Computed values

Compound; System; Functional; Remark; Al 2p CLS vs. the same atom with the defect absent [eV]; Al 2p initial-state shift referenced to the same atom without the defect [eV]; Core-hole screening contribution to the Al 2p shift with respect to the same atom in the absence of the defect [eV]
amorphous HfO₂ capacitor with Ti₃AlC(001) electrodes; "Al atom (bonded to 1 O at 1.90 Å and 7 Ti at 2.61 to 3.11 Å; 3.2 Å from the defect's centre; in the electrode's outer plane) at Al on Hf's site (2.9 Å into the amorphous HfO2 from the electrode's outer plane) in a stack"; PBEsol ΔSCF on r2SCAN geometries; "atoms' shifts narrowly missed their lab check; one small model of the interface; includes a wider rearrangement of the stack; the stack's own moments are left out; the frozen core made Al's shifts 12% off in test molecules"; 0.79; 0.68; 0.11